[PBEsol] FePt2Zn (P4/mmm): total magnetic moment per atom = 0.85 μB/atom
[r2SCAN] AgAl7Ca2 (C222), Zn_Al defect (site 4 of 5), 1 out of 21 (remark: doubtful: it includes the strain energy of another functional's geometry): substitution energy E_sub = -0.28 eV
[LDA] BaGa2Se6Si (P1), neutral Si_Se defect (site 4 of 6), simulation box of 30 atoms: calculated largest energy gap near the Fermi level = 0.771 eV, calculated ε(lowest unoccupied) − ε(highest occupied) = 0.771 eV [observed: undoped BaGa2Se6Si (trigonal, R3): band gap 2.88 eV]
[HSE06] CuPdSn (I4/mmm), (0 0 1) facet, 6.8-Å-thick slab (remark: doubtful): work function = 4.59 eV
[rVV10] α-arsenic(III) telluride (C2/m), vanadium atom occupying a Te lattice site (site 1 of 3), 16.7% V doping: lattice parameter a = 12.69 angstrom, lattice constant b = 4.015 angstrom, lattice parameter c = 11.35 angstrom, doped-site bond distance d_avg, averaged over the 3 nearest neighbours = 2.535 angstrom, change in average atomic volume = -8.284 %
[r2SCAN+rVV10] CuNiAl3 (Cmcm) (remark: doubtful: it includes the strain energy of another functional's geometry): E_mix (ref. Ni2Al3 and Cu2Al3, both I4/mmm) = 26.24 meV atom⁻¹
[PBEsol] CaBi2SnO6 (R3), neutral He interstitial, 40-atom cell, from the pure elements: energy of formation = 0.81 eV
[PET-OMAD-S (machine-learned potential)] Ag6Au8Pt (R-3), (0001) facet, 11.6-Å-thick slab: E_surf = 1.03 J m-2
[PET-OMAD-S (machine-learned potential)] L12 AgPt3 (Pm-3m), Zr_Pt defect, 1 out of 24: substitution energy E_sub = -3.17 eV
[PBEsol] K2O4OsRb (I-4m2): E_f = -1.39 eV per atom
[PBEsol+DMFT] nickel diselenide (I41/amd), (0 0 1) facet, 9.7-Å-thick slab: calculated electronic band gap = 0.00 eV
[r2SCAN] Al3FeMn2 (P4/mmm), Tl_Al defect (13-fold site), 1 out of 12: density of electronic states g(E) within roughly 0.4 eV on either side of the Fermi level = 0.648 states/eV per atom, spin polarization near EF = -31.91 %, total spin moment ms of the cell = 25.79 μ_B, largest on-site spin moment = 3.423 μ_B
[HSEsol+SOC] IrZnGa4 (I4/mcm), neutral Zn vacancy, 24-atom cell: density of electronic states g(E) within roughly 0.4 eV on either side of the Fermi level = 0.331 states/eV per atom
[MS0] copper(I) dicyanamide (Cmcm), Se_N defect (next to 1 C), 1 out of 24: total spin moment ms of the cell = 1 μ_B, largest on-site spin moment = 0.320 μ_B
[HSE06] In3Ru (P42/mnm), (1 0 0) facet, 10.5-Å-thick slab: calculated electronic band gap = 0.00 eV
[r2SCAN] Ge3HfO8 (P2/m), neutral Vac_O defect (site 1 of 4), 48-atom cell, chemical potentials of the pure elements: energy of formation = 5.14 eV
[PBEsol] MoNiRu (P21/m), (0 1 0) facet, 6.3-Å-thick slab: E_surf = 2.83 J m-2
[r2SCAN+D4] Mg2Cd3S3Se2 (R3m), (11-20) surface, 8.3 Å film: ionisation energy = 6.14 eV
[PBEsol] Pb3Se5Sn2, (010) surface slab, roughly 9 Å in thickness, a {100} face of the cubic parent, outermost tin substituted with germanium: calculated electronic band gap = 0.43 eV
[r2SCAN] KSe2Tl (I4/mcm): Hill shear modulus = 12.95 GPa, aggregate Young's modulus Y (VRH) = 32.53 GPa, single-crystal elastic constant C11 = 38.47 GPa, single-crystal elastic constant C12 = 12.30 GPa, single-crystal elastic constant C13 = 8.49 GPa, single-crystal elastic constant C33 = 68.79 GPa
[optPBE-vdW] Co3SiU2 (P63/mmc), (10-10) facet, 8.7-Å-thick slab: work function = 3.66 eV
[MACE-MPA-0 (machine-learned potential)] AlCrFe2 (F-43m): V/N = 12.3 Å3/atom
[r2SCAN] Pt2Ni3Al5 (P4/mmm), (110) surface, 8.3 Å film: nearest-neighbor distance averaged over all atoms = 2.470 angstrom, distance between the top and bottom atomic planes of the slab = 6.434 angstrom, shortest interatomic distance = 2.361 angstrom
[r2SCAN] AgBiCaSr (F-43m), neutral Bi_Ca defect, 32-atom cell, chemical potentials of the pure elements: energy of formation = 2.33 eV
[LDA] Ni2ScYZn (Imm2), (1 0 0) facet, 10.3-Å-thick slab: density of electronic states g(E) within roughly 0.2 eV on either side of the Fermi level = 0.713 states/eV per atom
[PBEsol] O3TiW (C2/m), (0 0 1) facet, 13.3-Å-thick slab: E_surf = 1.03 J m-2
[r2SCAN] As4La5Sb (Immm), Te_As defect (site 1 of 2), 1 out of 12: density of electronic states g(E) within roughly 0.4 eV on either side of the Fermi level = 0.143 states/eV per atom
[r2SCAN+SOC] AsIn5PSb3 (Imm2), (0 1 0) facet, 4.5-Å-thick slab (remark: doubtful: it includes the strain energy of another functional's geometry): E_surf = 0.41 J m-2
[r2SCAN] CoPt3Cu3Ni (C2): lattice parameter a = 5.232 angstrom, lattice constant b = 15.09 angstrom, lattice parameter c = 3.668 angstrom, density = 14.36 g cm⁻³, nearest-neighbor distance averaged over all atoms = 2.579 angstrom, average distance d_avg from Ni to the 12 nearest atoms = 2.597 angstrom
[r2SCAN] AuCs2CuSe2 (C2/m), (0 1 0) facet, 8.1-Å-thick slab: electron affinity = 2.37 eV
[rMS-RPBEl] ScNi5 (P6/mmm), Al substituting for Ni (6-fold site), 10% Al (remark: doubtful): total spin moment ms of the cell = 1.921 μ_B
[HISS] C5Ta4W, (100) surface slab, roughly 14 Å in thickness, a {211} face of the cubic parent, outermost tantalum substituted with niobium: work function = 3.92 eV